Calculations on C17H18N2O (P21) with r2SCAN+rVV10 shifted to the HSE06 gap yield a direct absorption onset at α = 1 μm⁻¹ of 5.06 eV, a theoretical excess of the optical onset over the energy gap of 0.05 eV, a direct absorption onset at α = 10 μm⁻¹ of 5.38 eV, an absorption coefficient at 589 nm from direct transitions of 0.00 per μm and a η_max of an ideal 0.5 μm thick solar cell (direct transitions only) of 0.0 %.
With r2SCAN+rVV10 shifted to the HSE06 gap, we obtain for C13H10ClNO3S (P-1, #2) a direct absorption onset at α = 1 μm⁻¹ of 4.60 eV, a theoretical excess of the optical onset over the energy gap of 0.04 eV, a direct absorption onset at α = 10 μm⁻¹ of 4.67 eV, an absorption coefficient at 589 nm from direct transitions of 0.00 per μm and a η_max of an ideal 0.5 μm thick solar cell (direct transitions only) of 0.0 %.
Calculations on SnCaN2 (R-3m, #166) with r2SCAN shifted to the HSE06 gap yield a direct absorption onset at α = 1 μm⁻¹ of 2.95 eV, a theoretical excess of the optical onset over the energy gap of 0.18 eV, a direct absorption onset at α = 10 μm⁻¹ of 4.03 eV, an absorption coefficient at 589 nm from direct transitions of 0.00 per μm and a η_max of an ideal 0.5 μm thick solar cell (direct transitions only) of 4.9 %.
Calculations on KMnF4·H2O (C2/c) with r2SCAN+U shifted to the HSE06 gap yield a direct absorption onset at α = 1 μm⁻¹ of 3.88 eV, a theoretical excess of the optical onset over the energy gap of 0.15 eV, a direct absorption onset at α = 10 μm⁻¹ of 6.58 eV, an absorption coefficient at 589 nm from direct transitions of 0.00 per μm and a η_max of an ideal 0.5 μm thick solar cell (direct transitions only) of 0.1 %.
With r2SCAN shifted to the HSE06 gap, we obtain for Pb2IO7P (P21/c, #14) a direct absorption onset at α = 1 μm⁻¹ of 4.76 eV, a theoretical excess of the optical onset over the energy gap of 0.19 eV, a direct absorption onset at α = 10 μm⁻¹ of 5.07 eV, an absorption coefficient at 589 nm from direct transitions of 0.00 per μm and a η_max of an ideal 0.5 μm thick solar cell (direct transitions only) of 0.0 %.
Calculations on LiMg2ReH6 (R-3m) with r2SCAN shifted to the HSE06 gap yield a direct absorption onset at α = 1 μm⁻¹ of 3.10 eV, a theoretical excess of the optical onset over the energy gap of 0.03 eV, a direct absorption onset at α = 10 μm⁻¹ of 3.12 eV, an absorption coefficient at 589 nm from direct transitions of 0.00 per μm and a η_max of an ideal 0.5 μm thick solar cell (direct transitions only) of 3.4 %.
Calculations on Pb2LiRbCl6 (R3, #146) with r2SCAN shifted to the HSE06 gap with spin–orbit coupling yield a direct absorption onset at α = 1 μm⁻¹ of 3.21 eV, a theoretical excess of the optical onset over the energy gap of 0.05 eV, a direct absorption onset at α = 10 μm⁻¹ of 3.75 eV, an absorption coefficient at 589 nm from direct transitions of 0.00 per μm and a η_max of an ideal 0.5 μm thick solar cell (direct transitions only) of 2.6 %.
With r2SCAN+rVV10 shifted to the HSE06 gap, we obtain for K5H3Br2 (C2/m) a direct absorption onset at α = 1 μm⁻¹ of 4.80 eV, a theoretical excess of the optical onset over the energy gap of 0.32 eV, a direct absorption onset at α = 10 μm⁻¹ of 5.23 eV, an absorption coefficient at 589 nm from direct transitions of 0.00 per μm and a η_max of an ideal 0.5 μm thick solar cell (direct transitions only) of 0.0 %.
With r2SCAN+U+rVV10 shifted to the HSE06 gap, we obtain for Mn2K3I2Cl5 (I4/mmm, #139) a direct absorption onset at α = 1 μm⁻¹ of 4.95 eV, a theoretical excess of the optical onset over the energy gap of 0.10 eV, a direct absorption onset at α = 10 μm⁻¹ of 5.10 eV, an absorption coefficient at 589 nm from direct transitions of 0.00 per μm and a η_max of an ideal 0.5 μm thick solar cell (direct transitions only) of 0.0 %.
Calculations on PbV2O10P2 (P21/c, #14) with r2SCAN+U shifted to the HSE06 gap yield a direct absorption onset at α = 1 μm⁻¹ of 3.79 eV, a theoretical excess of the optical onset over the energy gap of 0.03 eV, a direct absorption onset at α = 10 μm⁻¹ of 5.57 eV, an absorption coefficient at 589 nm from direct transitions of 0.00 per μm and a η_max of an ideal 0.5 μm thick solar cell (direct transitions only) of 0.3 %.
Calculations on chalcopyrite AlAgS2 with r2SCAN shifted to the HSE06 gap yield a direct absorption onset at α = 1 μm⁻¹ of 3.34 eV, a theoretical excess of the optical onset over the energy gap of 0.19 eV, a direct absorption onset at α = 10 μm⁻¹ of 4.55 eV, an absorption coefficient at 589 nm from direct transitions of 0.00 per μm and a η_max of an ideal 0.5 μm thick solar cell (direct transitions only) of 2.2 %.
Calculations on Na2Rb2TeS (P4mm, #99) with r2SCAN+rVV10 shifted to the HSE06 gap yield a direct absorption onset at α = 1 μm⁻¹ of 2.93 eV, a theoretical excess of the optical onset over the energy gap of 0.08 eV, a direct absorption onset at α = 10 μm⁻¹ of 4.01 eV, an absorption coefficient at 589 nm from direct transitions of 0.00 per μm and a η_max of an ideal 0.5 μm thick solar cell (direct transitions only) of 5.0 %.
With r2SCAN shifted to the HSE06 gap, we obtain for ZnRa3Ge2O8 (P-3m1, #164) a direct absorption onset at α = 1 μm⁻¹ of 4.92 eV, a theoretical excess of the optical onset over the energy gap of 0.27 eV, a direct absorption onset at α = 10 μm⁻¹ of 5.52 eV, an absorption coefficient at 589 nm from direct transitions of 0.00 per μm and a η_max of an ideal 0.5 μm thick solar cell (direct transitions only) of 0.0 %.
With r2SCAN shifted to the HSE06 gap, we obtain for Y3O4Cl (Cmcm, #63) a direct absorption onset at α = 1 μm⁻¹ of 6.15 eV, a theoretical excess of the optical onset over the energy gap of 0.45 eV, a direct absorption onset at α = 10 μm⁻¹ of 6.93 eV, an absorption coefficient at 589 nm from direct transitions of 0.00 per μm and a η_max of an ideal 0.5 μm thick solar cell (direct transitions only) of 0.0 %.
Calculations on Co(NH3)2Cl2 (C2/m) with r2SCAN+U+rVV10 shifted to the HSE06 gap yield a direct absorption onset at α = 1 μm⁻¹ of 5.04 eV, a theoretical excess of the optical onset over the energy gap of 0.61 eV, a direct absorption onset at α = 10 μm⁻¹ of 5.58 eV, an absorption coefficient at 589 nm from direct transitions of 0.00 per μm and a η_max of an ideal 0.5 μm thick solar cell (direct transitions only) of 0.0 %.
With r2SCAN shifted to the HSE06 gap, we obtain for Pr3SbO7 (Cmcm, #63) (remark: 4f levels left out) a direct absorption onset at α = 1 μm⁻¹ of 5.08 eV, a theoretical excess of the optical onset over the energy gap of 0.53 eV, a direct absorption onset at α = 10 μm⁻¹ of 5.87 eV, an absorption coefficient at 589 nm from direct transitions of 0.00 per μm and a η_max of an ideal 0.5 μm thick solar cell (direct transitions only) of 0.0 %.
With r2SCAN+U+rVV10 shifted to the HSE06 gap, we obtain for CrInScCl6 (C2, #5) a direct absorption onset at α = 1 μm⁻¹ of 3.13 eV, a theoretical excess of the optical onset over the energy gap of 0.10 eV, a direct absorption onset at α = 10 μm⁻¹ of 4.48 eV, an absorption coefficient at 589 nm from direct transitions of 0.00 per μm and a η_max of an ideal 0.5 μm thick solar cell (direct transitions only) of 1.7 %.
With r2SCAN+rVV10 shifted to the HSE06 gap, we obtain for Mg2LiCs3Br8 (P-3m1, #164) a direct absorption onset at α = 1 μm⁻¹ of 5.62 eV, a theoretical excess of the optical onset over the energy gap of 0.10 eV, a direct absorption onset at α = 10 μm⁻¹ of 6.53 eV, an absorption coefficient at 589 nm from direct transitions of 0.00 per μm and a η_max of an ideal 0.5 μm thick solar cell (direct transitions only) of 0.0 %.
With r2SCAN shifted to the HSE06 gap, we obtain for LuI3O9 (P21/c, #14) a direct absorption onset at α = 1 μm⁻¹ of 5.24 eV, a theoretical excess of the optical onset over the energy gap of 0.05 eV, a direct absorption onset at α = 10 μm⁻¹ of 5.34 eV, an absorption coefficient at 589 nm from direct transitions of 0.00 per μm and a η_max of an ideal 0.5 μm thick solar cell (direct transitions only) of 0.0 %.
Calculations on In2ScTlCl6 (R-3, #148) with r2SCAN+rVV10 shifted to the HSE06 gap yield a direct absorption onset at α = 1 μm⁻¹ of 3.64 eV, a theoretical excess of the optical onset over the energy gap of 0.06 eV, a direct absorption onset at α = 10 μm⁻¹ of 3.84 eV, an absorption coefficient at 589 nm from direct transitions of 0.00 per μm and a η_max of an ideal 0.5 μm thick solar cell (direct transitions only) of 0.7 %.
With r2SCAN shifted to the HSE06 gap, we obtain for TcK2Br2F4 (C2/m, #12) a direct absorption onset at α = 1 μm⁻¹ of 4.07 eV, a theoretical excess of the optical onset over the energy gap of 0.36 eV, a direct absorption onset at α = 10 μm⁻¹ of 4.14 eV, an absorption coefficient at 589 nm from direct transitions of 0.00 per μm and a η_max of an ideal 0.5 μm thick solar cell (direct transitions only) of 0.1 %.
With r2SCAN+rVV10 shifted to the HSE06 gap, we obtain for CuK2CsS2 (Pnnm, #58) a direct absorption onset at α = 1 μm⁻¹ of 3.68 eV, a theoretical excess of the optical onset over the energy gap of 0.27 eV, a direct absorption onset at α = 10 μm⁻¹ of 3.92 eV, an absorption coefficient at 589 nm from direct transitions of 0.00 per μm and a η_max of an ideal 0.5 μm thick solar cell (direct transitions only) of 0.5 %.
With r2SCAN+rVV10 shifted to the HSE06 gap, we obtain for NaGaSeS (I212121) a direct absorption onset at α = 1 μm⁻¹ of 3.41 eV, a theoretical excess of the optical onset over the energy gap of 0.12 eV, a direct absorption onset at α = 10 μm⁻¹ of 4.32 eV, an absorption coefficient at 589 nm from direct transitions of 0.00 per μm and a η_max of an ideal 0.5 μm thick solar cell (direct transitions only) of 1.6 %.
With r2SCAN+rVV10 shifted to the HSE06 gap, we obtain for La2OSe2 (Cmc21, #36) a direct absorption onset at α = 1 μm⁻¹ of 3.01 eV, a theoretical excess of the optical onset over the energy gap of 0.24 eV, a direct absorption onset at α = 10 μm⁻¹ of 3.40 eV, an absorption coefficient at 589 nm from direct transitions of 0.00 per μm and a η_max of an ideal 0.5 μm thick solar cell (direct transitions only) of 4.0 %.